Calculated properties

When vanadium replacing In in indium nitride (q = +2, without phonon-carrier scattering, orientational average) is calculated with HSE06 (partly with r²SCAN force constants) + T-matrix and Boltzmann transport (remark: the same calculation in r2SCAN missed its lab check on dopants that give free carriers; the defect's scattering is probably a little low; the change in the bonds probably reaches beyond the atoms calculated; from a small supercell, whose images affect the defect strongly), the n_defect for a 10% reduction in κL at 300 K is 4.2e+18 cm⁻³ and the n_defect for a 50% reduction in κL at 300 K is 8.9e+19 cm⁻³.
When Nb replacing Ga (NbGa) in gallium nitride (charge state +1, 1 unpaired electron, free-carrier scattering neglected, directionally averaged) is calculated with PBEsol (partly with r²SCAN force constants) + T-matrix and Boltzmann transport (remark: the same calculation in r2SCAN missed its lab check on dopants that give free carriers; the defect's scattering is probably a little low; leaves out scattering by the defect's spin or reorientation; from a small supercell, whose images affect the defect strongly; sensitive to a small gap between the defect's levels), the n_defect for a 10% reduction in κL at 300 K is 4.9e+18 cm⁻³ and the n_defect for a 50% reduction in κL at 300 K is 8.1e+19 cm⁻³.
When Se replacing N (SeN) in β-silicon nitride (N site at Wyckoff 2c (3-fold axis), q = -1, without phonon–carrier scattering, orientational average) is calculated with HSE06 (partly with r²SCAN force constants) + T-matrix and Boltzmann transport (remark: the same calculation in r2SCAN missed its lab check on dopants that give free carriers; the defect's scattering is probably a little low; may not be converged in the phonon mesh; this method makes the pure crystal's conductivity far too high; a defect's relative effect may be much too large), the n_defect for a 10% reduction in κL at 300 K is 2.8e+18 cm⁻³ and the n_defect for a 50% reduction in κL at 300 K is 4.4e+19 cm⁻³.
We ran r²SCAN + T-matrix and Boltzmann transport on La replacing Sn (LaSn) in tetragonal rutile tin dioxide (q = -1, without phonon-carrier scattering, orientational average) (remark: this method missed its lab check on dopants that give free carriers; the defect's scattering is probably a little low) and found that its n_defect for a 10% reduction in κL at 300 K is 1.5e+19 cm⁻³ and its n_defect for a 50% reduction in κL at 300 K is 2.1e+20 cm⁻³.
When substitutional S (SGe) in germanium (defects of charge +2, ignoring scattering from mobile carriers) is calculated with HSE06 (partly with r²SCAN force constants) + T-matrix and Boltzmann transport (remark: the same calculation in r2SCAN missed its lab check on dopants that give free carriers; from a small supercell, whose images affect the defect strongly), the n_defect for a 10% reduction in κL at 300 K is 3.1e+19 cm⁻³ and the n_defect for a 50% reduction in κL at 300 K is 4.5e+20 cm⁻³.
We ran r²SCAN + T-matrix and Boltzmann transport on Re replacing C (ReC) in 4H-silicon carbide in P63mc (4H structure, C(k) site, net charge +1, spin 2S = 2, Re off-center after relaxation, free-carrier scattering omitted, isotropic average) (remark: this method missed its lab check on dopants that give free carriers; the defect's scattering is probably a little low; leaves out scattering by the defect's spin or reorientation) and found that its n_defect for a 10% reduction in κL at 300 K is 9.5e+17 cm⁻³ and its n_defect for a 50% reduction in κL at 300 K is 2.1e+19 cm⁻³.
When Cr replacing Zn (CrZn) in zinc oxide (orientation-averaged, defect charge +1, spin moment 3 μB, neglecting scattering by free electrons and holes) is calculated with r²SCAN + T-matrix and Boltzmann transport (remark: this method missed its lab check on dopants that give free carriers; the defect's scattering is probably a little low; leaves out scattering by the defect's spin or reorientation), the n_defect for a 10% reduction in κL at 300 K is 2.2e+19 cm⁻³ and the n_defect for a 50% reduction in κL at 300 K is 3.2e+20 cm⁻³.
When Sn replacing Sb (SnSb) in gallium antimonide (defects of charge -1, ignoring scattering from mobile carriers) is calculated with PBEsol (partly with r²SCAN force constants) + T-matrix and Boltzmann transport (remark: the same calculation in r2SCAN missed its lab check on dopants that give free carriers; the defect's scattering is probably a little low; the host's gap nearly or wholly closes in this functional), the n_defect for a 10% reduction in κL at 300 K is 6.9e+19 cm⁻³.
We ran r²SCAN + T-matrix and Boltzmann transport on interstitial Ti in zinc-blende GaAs in F-43m (charge +1, 3 unpaired electrons, no free-carrier scattering) (remark: this method missed its lab check on dopants that give free carriers; the defect's scattering is probably a little low; leaves out scattering by the defect's spin or reorientation) and found that its n_defect for a 10% reduction in κL at 300 K is 1.7e+19 cm⁻³ and its n_defect for a 50% reduction in κL at 300 K is 2.5e+20 cm⁻³.
When Cr replacing Ga (CrGa) in corundum-type gallium oxide (charge state 0, 3 unpaired spins, isotropic average) is calculated with HSE06 (partly with r²SCAN force constants) + T-matrix and Boltzmann transport (remark: the same calculation in r2SCAN missed its lab check; leaves out scattering by the defect's spin or reorientation), the n_defect for a 10% reduction in κL at 300 K is 6.5e+20 cm⁻³.
We ran HSE06 (partly with r²SCAN force constants) + T-matrix and Boltzmann transport on As on O's site in monoclinic HfO2 in P21/c (threefold O site, charge +1, As relaxed off the site, like an interstitial beside a vacancy, no free-carrier scattering, averaged over directions) (remark: the same calculation in r2SCAN missed its lab check on dopants that give free carriers; the defect's scattering is probably a little low; the host's anharmonic force constants fit less well than usual) and found that its n_defect for a 10% reduction in κL at 300 K is 2.2e+19 cm⁻³ and its n_defect for a 50% reduction in κL at 300 K is 3.6e+20 cm⁻³.